Task: estimate the r²SCAN+rVV10 result for Cu lattice-matched in-plane to an Ag(100) substrate.
Answer: biaxial misfit strain (positive if stretched) (against its own fcc (100)) 14.5 % and biaxial misfit strain (positive if stretched) (against bcc (100) at the same volume per atom) 2.0 %

Task: estimate the r²SCAN+rVV10 result for Zn lattice-matched in-plane to an Ag(110) substrate.
Answer: biaxial misfit strain (positive if stretched) (against fcc (110) at the same volume per atom) 6.0 %

Task: estimate the r²SCAN+rVV10 result for Pb grown pseudomorphically on monolayer WS2.
Answer: biaxial misfit strain (positive if stretched) (against its own fcc (111)) -9.5 %

Task: estimate the r²SCAN+rVV10 result for Re grown pseudomorphically on monolayer WSe2.
Answer: biaxial misfit strain (positive if stretched) (against its own hcp (0001)) 19.9 %

Task: estimate the r²SCAN+rVV10 result for Ti lattice-matched in-plane to an Au(100) substrate.
Answer: biaxial misfit strain (positive if stretched) (against fcc (100) at the same volume per atom) 0.1 %

Q: What does r²SCAN+rVV10 give for pseudomorphic Rh on clean TiN(100)?
A: The biaxial misfit strain (positive if stretched) (against its own fcc (100)) is 11.5 % and the biaxial misfit strain (positive if stretched) (against bcc (100) at the same volume per atom) is -0.7 %.

Q: What does r²SCAN+rVV10 give for a pseudomorphic Re overlayer on bare θ-TaN(0001)-Ta?
A: The biaxial misfit strain (positive if stretched) (against its own hcp (0001)) is 6.5 %.

Q: What does r²SCAN+rVV10 give for pseudomorphic Zn on clean Ti-terminated TiN(111)?
A: The biaxial misfit strain (positive if stretched) (against its own hcp (0001)) is 15.1 % and the biaxial misfit strain (positive if stretched) (against fcc (111) at the same volume per atom) is 9.8 %.